Neutral Li at an interstitial site in YNbO4 (yttrium orthoniobate) (#4) (24-atom simulation cell, with respect to the elemental phases) was studied in GGA-PBEsol, where its energy of formation equals -0.18 eV.